crystal; system; theory; remark; highest occupied level relative to that of the polar Pca2_1 film, aligned at the anions [eV]; ΔEC relative to the polar Pca21 film (aligned at the anions) [eV]
Hf₀.₅Zr₀.₅O₂ (polar orthorhombic Pca2₁) doped with Sc on 12.5% of the cation sublattice and charge-balanced by vacancies on 3.12% of O sites; epitaxially strained to the (001) plane of the polar phase at 0% biaxial strain, in its own lowest-energy orientation, single Hf₁₄Zr₁₄Sc₄O₆₂ SQS; HSE06 on r2SCAN+rVV10 geometries; not checked against measurements; 0.00; 0.00
ZrO₂ (polar orthorhombic Pca2₁) doped with Zn on 3.12% of the cation sublattice and charge-balanced by vacancies on 1.56% of O sites; epitaxially strained to the (111) plane of the polar phase at 0% biaxial strain, in its own lowest-energy orientation, single Zr₃₁ZnO₆₃ SQS; HSE06 on r2SCAN+rVV10 geometries; not checked against measurements; 0.00; 0.00
Hf₀.₅Zr₀.₅O₂ in the antipolar Pbca structure, dual-substituted on the cation sublattice with 6.25% La and 6.25% Ta; epitaxially strained to the (001) plane of the polar phase at 0% biaxial strain, in its own lowest-energy orientation, single Hf₁₄Zr₁₄La₂Ta₂O₆₄ SQS; HSE06 on r2SCAN+rVV10 geometries; not checked against measurements; -0.04; -0.11
m-phase Hf₀.₅Zr₀.₅O₂ (P21/c), uncompensated V_O site fraction 3.12%; epitaxially strained to the (111) plane of the polar phase at 0% biaxial strain, in its own lowest-energy orientation, single Hf₁₆Zr₁₆O₆₂ SQS; HSE06 on r2SCAN+rVV10 geometries; "not checked against measurements; the monoclinic phase is strongly distorted"; 0.47; -0.05
vacancy-compensated Lu-doped HfO₂ in the antipolar Pbca structure, 6.25% Lu on cation sites, 1.56% V_O on O sites; epitaxially strained to the (111) plane of the polar phase at +2% biaxial strain, in its own lowest-energy orientation, single Hf₃₀Lu₂O₆₃ SQS; HSE06 on r2SCAN+rVV10 geometries; not checked against measurements; -0.08; 0.16
(Y, Ta) co-doped monoclinic Hf₀.₅Zr₀.₅O₂ (P21/c) with 6.25% Y and 6.25% Ta on the cation sites; epitaxially strained to the (001) plane of the polar phase at +2% biaxial strain, in its own lowest-energy orientation, single Hf₁₄Zr₁₄Y₂Ta₂O₆₄ SQS; HSE06 on r2SCAN+rVV10 geometries; not checked against measurements; 0.07; -0.12
monoclinic (P21/c) Hf0.5Zr0.5O2 with Ba on 3.12% of the cation sites and compensating vacancies on 1.56% of the O sites; clamped to the polar phase's (001) plane at -2% biaxial strain, in its own lowest orientation, one quasi-random Zr16Hf15BaO63 cell; HSE06 on r2SCAN+rVV10 geometries; not checked against measurements; -0.02; -0.14
Ti-substituted Hf₀.₅Zr₀.₅O₂ with the tetragonal P42/nmc structure and an Ti cation fraction of 12.5%; epitaxially strained to the (001) plane of the polar phase at -2% biaxial strain, in its own lowest-energy orientation, single Hf₁₄Zr₁₄Ti₄O₆₄ SQS; HSE06 on r2SCAN+rVV10 geometries; "not checked against measurements; the tetragonal cell is distorted, and is tetragonal only on average"; -0.17; 0.15
polar orthorhombic (Pca21) ZrO2 with Be on 3.12% of the cation sites and compensating vacancies on 1.56% of the O sites; clamped to the polar phase's (001) plane at -2% biaxial strain, in its own lowest orientation, one quasi-random Zr31BeO63 cell; HSE06 on r2SCAN+rVV10 geometries; not checked against measurements; 0.07; -0.08
antipolar orthorhombic (Pbca) HfO2 with Ce on 6.25% of the cation sites; clamped to the polar phase's (001) plane at +3% biaxial strain, in its own lowest orientation, one quasi-random Hf30Ce2O64 cell; HSE06 on r2SCAN+rVV10 geometries; not checked against measurements; -0.05; 0.08
monoclinic (P21/c) Hf0.5Zr0.5O2 with Sn on 6.25% of the cation sites; clamped to the polar phase's (111) plane at -2% biaxial strain, in its own lowest orientation, one quasi-random Hf15Zr15Sn2O64 cell; HSE06 on r2SCAN+rVV10 geometries; "not checked against measurements; the monoclinic phase is strongly distorted"; -0.15; 0.08
antipolar orthorhombic (Pbca) ZrO₂ doped with 6.25 cat.% Ce; epitaxially strained to the (111) plane of the polar phase at +1% biaxial strain, in its own lowest-energy orientation, single Zr₃₀Ce₂O₆₄ SQS; HSE06 on r2SCAN+rVV10 geometries; not checked against measurements; -0.09; -0.02
Hf₀.₅Zr₀.₅O₂ (polar orthorhombic Pca2₁) doped with Y on 12.5% of the cation sublattice and charge-balanced by vacancies on 3.12% of O sites; epitaxially strained to the (111) plane of the polar phase at -2% biaxial strain, in its own lowest-energy orientation, single Hf₁₄Zr₁₄Y₄O₆₂ SQS; HSE06 on r2SCAN+rVV10 geometries; not checked against measurements; 0.00; 0.00
ZrO₂ (polar orthorhombic Pca2₁) doped with Ga on 6.25% of the cation sublattice and charge-balanced by vacancies on 1.56% of O sites; epitaxially strained to the (001) plane of the polar phase at 0% biaxial strain, in its own lowest-energy orientation, single Zr₃₀Ga₂O₆₃ SQS; HSE06 on r2SCAN+rVV10 geometries; not checked against measurements; 0.00; 0.00
vacancy-compensated Sr-doped Hf₀.₅Zr₀.₅O₂ in the antipolar Pbca structure, 3.12% Sr on cation sites, 1.56% V_O on O sites; epitaxially strained to the (001) plane of the polar phase at 0% biaxial strain, in its own lowest-energy orientation, single Zr₁₆Hf₁₅SrO₆₃ SQS; HSE06 on r2SCAN+rVV10 geometries; not checked against measurements; -0.10; 0.31
vacancy-compensated Ba-doped Hf₀.₅Zr₀.₅O₂ in the antipolar Pbca structure, 6.25% Ba on cation sites, 3.12% V_O on O sites; epitaxially strained to the (111) plane of the polar phase at -2% biaxial strain, in its own lowest-energy orientation, single Hf₁₅Zr₁₅Ba₂O₆₂ SQS; HSE06 on r2SCAN+rVV10 geometries; not checked against measurements; -0.12; 0.06